- N on Se's site beside N on Se's site across the layer in free-standing monolayer 2H-WSe2: rev-vdW-DF2 (remark: not checked against measurements) binding energy (positive if they attract) (between neutral defects) -0.26 eV
- aluminum–nitrogen-vacancy complex, with aluminum on the boron sublattice, in a free-standing hexagonal BN monolayer: HSE06 (remark: not checked against measurements) binding energy (positive if they attract) (between neutral defects) 3.15 eV
- W_Mo with adjacent adsorbed H in monolayer 2H-MoS$_{2}$ without substrate: HSE06 (remark: not checked against measurements) binding energy (positive if they attract) (between neutral defects) 0.00 eV
- cross-layer N_SV_S complex in suspended monolayer 2H-WS$_{2}$: rev-vdW-DF2 (remark: not checked against measurements) binding energy (positive if they attract) (between neutral defects) 0.35 eV
- cross-layer O_TeV_Te complex in suspended monolayer 2H-MoTe$_{2}$: HSE06 (remark: not checked against measurements) binding energy (positive if they attract) (between neutral defects) 0.57 eV